First-principles data

Crystal	Symmetry	Theory	Result
Li2CeN2	P-3m1	HSE06	theoretical least direct gap 2.80 eV; theoretical band gap with spin-orbit coupling 2.67 eV
monoclinic PdMnTl2Br6	C2/m, No. 12	r2SCAN+U+rVV10	hole mass (at 11° from [101]) 3.6 m_e; hole mass (along b) 6.2 m_e; hole mass (at 29° from c) 9.0 m_e
Pb2ReF8	P-1	r2SCAN+rVV10	mean spins with what they induce (Re) 3 μB
Mg2AgIn	I4/mmm	r2SCAN	interband ε2 (3 eV) 6.3; interband ε2 (5 eV) 1.6